Calculated properties

Within r2SCAN meta-GGA, NbNiGe2 (P4/nmm, no. 129) is found to have an elastic constant (C11) of 279 GPa, an elastic constant (C12) of 115 GPa, an elastic constant (C13) of 112 GPa, an elastic constant (C33) of 247 GPa, an elastic constant (C44) of 117 GPa and an elastic constant (C66) of 128 GPa.
Within r2SCAN meta-GGA, La5YN5 (C2/m) is found to have an elastic constant (C44) of 62.6 GPa, an elastic constant (C55) of 66.8 GPa, an elastic constant (C66) of 63.5 GPa, an elastic constant (C15) of -2.8 GPa, an elastic constant (C25) of 0.9 GPa and an elastic constant (C35) of 0.2 GPa.
Within r2SCAN meta-GGA, LaSbO (C2/m, no. 12) (remark: elastically unstable) is found to have an elastic constant (C11) of 139 GPa, an elastic constant (C12) of 16.0 GPa, an elastic constant (C13) of 41.3 GPa, an elastic constant (C22) of 139 GPa, an elastic constant (C23) of 39.1 GPa and an elastic constant (C33) of 122 GPa.
Within r2SCAN meta-GGA, Ag3Au4In2 (C2/m) is found to have an elastic constant (C11) of 145 GPa, an elastic constant (C12) of 108 GPa, an elastic constant (C13) of 91.9 GPa, an elastic constant (C22) of 133 GPa, an elastic constant (C23) of 97.4 GPa and an elastic constant (C33) of 146 GPa.
Sr3AlAs3 (Cmce, no. 64) was studied in r2SCAN+rVV10, where its elastic constant (C44) equals 28.5 GPa, its elastic constant (C55) equals 22.8 GPa and its elastic constant (C66) equals 24.5 GPa.
Within r2SCAN meta-GGA, V6Al2Sn (C2/m, no. 12) is found to have an elastic constant (C46) of -4.2 GPa.
Within r2SCAN meta-GGA, V4Mo3Pt (P4/mmm, no. 123) is found to have an elastic constant (C11) of 364 GPa, an elastic constant (C12) of 209 GPa, an elastic constant (C13) of 159 GPa, an elastic constant (C33) of 412 GPa, an elastic constant (C44) of 72.6 GPa and an elastic constant (C66) of 139 GPa.
Gd3SbO3 (C2/m) was studied in r2SCAN meta-GGA, where its elastic constant (C11) equals 155 GPa, its elastic constant (C12) equals 76.9 GPa, its elastic constant (C13) equals 62.1 GPa, its elastic constant (C22) equals 190 GPa, its elastic constant (C23) equals 75.9 GPa and its elastic constant (C33) equals 146 GPa.
Within r2SCAN meta-GGA, Ba8AgGa2 (C2/m, no. 12) is found to have an elastic constant (C46) of 0.1 GPa.
PdRuF6 (R-3, no. 148) was studied in r2SCAN meta-GGA, where its elastic constant (C15) equals -6.4 GPa.
Pd6Bi (R-3m, no. 166) was studied in r2SCAN meta-GGA (remark: elastically unstable), where its elastic constant (C11) equals 242 GPa, its elastic constant (C12) equals 131 GPa, its elastic constant (C13) equals 98.6 GPa, its elastic constant (C33) equals 272 GPa, its elastic constant (C44) equals 22.2 GPa and its elastic constant (C14) equals 40.5 GPa.
C10H8N2Se (P-1, no. 2) was studied in r2SCAN+rVV10, where its elastic constant (C45) equals -1.6 GPa, its elastic constant (C46) equals -0.6 GPa and its elastic constant (C56) equals 0.4 GPa.
Mg4IrZn2 (R-3m) was studied in r2SCAN meta-GGA, where its elastic constant (C11) equals 132 GPa, its elastic constant (C12) equals 60.4 GPa, its elastic constant (C13) equals 22.3 GPa, its elastic constant (C33) equals 138 GPa, its elastic constant (C44) equals 44.3 GPa and its elastic constant (C14) equals -12.3 GPa.
Within r2SCAN meta-GGA, Zn3In2O6 (P1, no. 1) is found to have an elastic constant (C45) of 0.5 GPa, an elastic constant (C46) of -4.6 GPa and an elastic constant (C56) of -0.1 GPa.
Gd6C3Cl5 (C2/m) was studied in r2SCAN meta-GGA, where its elastic constant (C44) equals 31.2 GPa, its elastic constant (C55) equals 16.7 GPa, its elastic constant (C66) equals 41.9 GPa, its elastic constant (C15) equals 0.1 GPa, its elastic constant (C25) equals -5.7 GPa and its elastic constant (C35) equals -8.1 GPa.
ordered K0.8Na0.2I (R-3m, no. 166) was studied in r2SCAN+rVV10, where its elastic constant (C11) equals 23.6 GPa, its elastic constant (C12) equals 8.4 GPa, its elastic constant (C13) equals 12.0 GPa, its elastic constant (C33) equals 21.7 GPa, its elastic constant (C44) equals 12.5 GPa and its elastic constant (C14) equals 5.3 GPa.
Within r2SCAN meta-GGA, BaAg2CuF6 (P21/c, no. 14) is found to have an elastic constant (C44) of 7.1 GPa, an elastic constant (C55) of 11.2 GPa, an elastic constant (C66) of 23.2 GPa, an elastic constant (C15) of -5.9 GPa, an elastic constant (C25) of 8.2 GPa and an elastic constant (C35) of -2.6 GPa.
Y3Ag3Ge2Si (P-62m) was studied in r2SCAN meta-GGA, where its elastic constant (C11) equals 161 GPa, its elastic constant (C12) equals 52.3 GPa, its elastic constant (C13) equals 59.4 GPa, its elastic constant (C33) equals 168 GPa and its elastic constant (C44) equals 67.6 GPa.
Within r2SCAN meta-GGA, Mg2Ag (Fd-3m, no. 227) is found to have an elastic constant (C11) of 108 GPa, an elastic constant (C12) of 33.7 GPa and an elastic constant (C44) of 28.6 GPa.
Within r2SCAN meta-GGA, Ir2PdZn4 (I4/mmm) is found to have an elastic constant (C11) of 229 GPa, an elastic constant (C12) of 140 GPa, an elastic constant (C13) of 139 GPa, an elastic constant (C33) of 259 GPa, an elastic constant (C44) of 100 GPa and an elastic constant (C66) of 107 GPa.
Mg8Ga2Ge (C2/m, no. 12) was studied in r2SCAN meta-GGA, where its elastic constant (C46) equals 2.6 GPa.
ScRhAl (Imma, no. 74) was studied in r2SCAN meta-GGA, where its elastic constant (C11) equals 215 GPa, its elastic constant (C12) equals 48.6 GPa, its elastic constant (C13) equals 126 GPa, its elastic constant (C22) equals 301 GPa, its elastic constant (C23) equals 91.9 GPa and its elastic constant (C33) equals 221 GPa.
Within r2SCAN meta-GGA, monoclinic CuF2 (P21/c, no. 14) is found to have an elastic constant (C46) of -9.0 GPa.
Within r2SCAN meta-GGA, CrVSe3 (P21/m, no. 11) is found to have an elastic constant (C46) of 11.9 GPa.
HgIn4Se3 (Pmn21, no. 31) was studied in r2SCAN+rVV10 (remark: elastically unstable), where its elastic constant (C11) equals 49.9 GPa, its elastic constant (C12) equals 31.4 GPa, its elastic constant (C13) equals 25.2 GPa, its elastic constant (C22) equals 46.4 GPa, its elastic constant (C23) equals 32.8 GPa and its elastic constant (C33) equals 34.9 GPa.
MnNiIrGa (I-4m2) was studied in r2SCAN meta-GGA, where its elastic constant (C11) equals 283 GPa, its elastic constant (C12) equals 125 GPa, its elastic constant (C13) equals 182 GPa, its elastic constant (C33) equals 262 GPa, its elastic constant (C44) equals 120 GPa and its elastic constant (C66) equals 97.2 GPa.
Within r2SCAN meta-GGA, YMgTiS4 (Imma, no. 74) is found to have an elastic constant (C11) of 103 GPa, an elastic constant (C12) of 42.3 GPa, an elastic constant (C13) of 56.2 GPa, an elastic constant (C22) of 121 GPa, an elastic constant (C23) of 62.7 GPa and an elastic constant (C33) of 102 GPa.
Within r2SCAN meta-GGA, Nb2Mn3Rh (P63/mmc) is found to have an elastic constant (C11) of 259 GPa, an elastic constant (C12) of 82.1 GPa, an elastic constant (C13) of 90.7 GPa, an elastic constant (C33) of 316 GPa and an elastic constant (C44) of 98.4 GPa.
Within r2SCAN meta-GGA, Ba2PtSi3 (Pmm2, no. 25) is found to have an elastic constant (C44) of 32.3 GPa, an elastic constant (C55) of 43.7 GPa and an elastic constant (C66) of 37.7 GPa.
Within r2SCAN+rVV10, C20H10F2N2O2 (P-1) is found to have an elastic constant (C24) of -12.3 GPa, an elastic constant (C25) of 5.7 GPa, an elastic constant (C26) of -1.8 GPa, an elastic constant (C34) of -4.6 GPa, an elastic constant (C35) of 3.1 GPa and an elastic constant (C36) of -0.2 GPa.
Within r2SCAN meta-GGA, Rh4GeAs3 (Pm, no. 6) is found to have an elastic constant (C11) of 284 GPa, an elastic constant (C12) of 151 GPa, an elastic constant (C13) of 124 GPa, an elastic constant (C22) of 235 GPa, an elastic constant (C23) of 133 GPa and an elastic constant (C33) of 251 GPa.
Within r2SCAN+rVV10, Ba2SiSe4 (P21/m, no. 11) is found to have an elastic constant (C11) of 54.4 GPa, an elastic constant (C12) of 13.8 GPa, an elastic constant (C13) of 25.5 GPa, an elastic constant (C22) of 65.9 GPa, an elastic constant (C23) of 18.3 GPa and an elastic constant (C33) of 59.0 GPa.